Calculated properties

r2SCAN+rVV10 gives Cu2MgGeTe4 [Pmn21] a heat of formation of -0.30 eV/atom.
DFT (r2SCAN) predicts that NaBa(BH4)2 [R-3m] has a heat of formation of -0.39 eV/atom.
DFT (PBE) predicts that SrAcSn2O6 [Imm2] has a heat of formation of -2.24 eV/atom.
DFT (PBE) predicts that LuBr2 [P63/mmc] has a heat of formation of -1.52 eV/atom.
DFT (PBEsol) gives YZnH [P4/nmm] a heat of formation of -0.35 eV/atom.
DFT (r2SCAN) gives Mg2PtSi [P63/mmc] a heat of formation of -0.67 eV/atom.
r2SCAN+rVV10 gives KCu2TaS4 [P2] a heat of formation of -0.97 eV/atom.
r2SCAN+rVV10 predicts that Ga2OSe2 [P-3m1] has a heat of formation of -1.04 eV/atom.